Calculated properties

When an F atom (bonded to Hf; one of 3 alike) of intact adsorbed HfF4 on amorphous Al2O3 bearing 7.2 OH groups per square nanometer (0.90 nm⁻² coverage) is calculated with r2SCAN ΔSCF on r2SCAN+rVV10 geometries (remark: its lab check passed, but had no case like this; one small patch, and a learned potential made the glass; the surface is metastable, as it has a lower form; a bond of the surface opens), the F 1s binding energy (referenced to the vacuum level of the adsorbate-free surface, calibrated to one measured line) is 689.17 eV.